Task: estimate the r²SCAN+U result for Na4Sc3MoO8 in R-3m.
Answer: average atomic basin volume of sodium from Bader analysis 7.8 Å^3, average atomic basin volume of scandium from Bader analysis 8.3 Å^3, average atomic basin volume of molybdenum from Bader analysis 12.8 Å^3 and average atomic basin volume of oxygen from Bader analysis 14.7 Å^3

Task: estimate the DFT-r2SCAN result for V2Zr2C3 in C2/m.
Answer: unscreened free-carrier plasma energy ħω_p 3.10 eV, minimum principal-axis bare plasma energy ħω_p,min 3.02 eV, lowest bulk plasmon energy 17.93 eV, solar energy absorption of an opaque layer 47 %, luminous transmittance T_lum for a 10 nm thin film 27 % and bandwidth of hyperbolic dispersion 0.00 eV

Task: estimate the DFT-r2SCAN result for Ga3Ru4Ge in Pmmm.
Answer: germanium 4s occupation number per atom 1.2, occupied Ge 4s band centre relative to EF -9.84 eV, germanium 4p occupation number per atom 2.5 and occupied Ge 4p band centre relative to EF -4.52 eV

Q: What does DFT-r2SCAN give for In2Y5O2 in Imma?
A: The average Bader charge of Y is 1.53 e, the average Bader charge of In is -2.28 e and the average Bader charge of O is -1.54 e.

Task: estimate the DFT-HSE06 result for C10H12CdCl2CuN4O7 in P-1.
Answer: calculated direct band gap 3.57 eV

Q: What does DFT-r2SCAN give for BiNaK2F6 in P2_1/c?
A: The CBM effective mass is 1.60 m_e.

Task: estimate the DFT-r2SCAN result for MgNiPt2 in Cmmm.
Answer: density of states at the Fermi energy 0.59 per eV per atom

Q: What does r²SCAN+rVV10 give for CeCs4O4 in C2/m?
A: The density of states effective mass for electrons is 11 m_e, the Nc at room temperature is 8.6e+20 per cm³, the energy difference between the first and second conduction bands is 0.07 eV, the mh* is 3.1 m_e, the m*_DOS,h is 6.8 m_e and the effective density of states for holes at room temperature is 4.4e+20 per cm³.

Q: What does r²SCAN+rVV10 shifted to the HSE06 gap give for PaAc2K2Te6 in C2/m?
A: The refractive index at 589 nm normal to the ab plane is 2.24, the index of refraction along a at a wavelength of 589 nm is 2.44 and the index of refraction for b-polarized light (589 nm) is 2.45.

Task: estimate the r²SCAN+rVV10 result for Ba3Au2Bi2 in C2/m.
Answer: barium 5p occupation number per atom 6.0, occupied Ba 5p band centre relative to EF -14.03 eV, gold 5d occupation number per atom 9.8, occupied Au 5d band centre relative to EF -4.31 eV, bismuth 6s occupation number per atom 1.9 and occupied Bi 6s band centre relative to EF -10.60 eV

Q: What does DFT-r2SCAN give for LaYMg2 in Fm-3m?
A: The ε1 at 633 nm is -2.9 and the ε2 at 633 nm is 17.

Task: estimate the DFT-r2SCAN result for Y3IrIn3Si2 in P-62m.
Answer: yttrium electric field gradient (Vzz) 2.91 ×10²¹ V/m², yttrium electric field gradient (EFG) asymmetry parameter 0.66, indium electric field gradient (Vzz) -15.4 ×10²¹ V/m², indium electric field gradient (EFG) asymmetry parameter 0.37, In NQCC (absolute value) 287 MHz and highest NQR transition frequency for In 47.4 MHz